Simulation summary

Task: estimate the PBEsol result for K3Na3O2S (space group No. 8).
Answer: average bond length from K to its 2 closest atoms 2.547 Å and average bond length from Na to its 2 closest atoms 2.271 Å

Q: What does r2SCAN give for CsKAuBi (space group No. 40)?
A: The average bond length from K to its 2 closest atoms is 3.447 Å.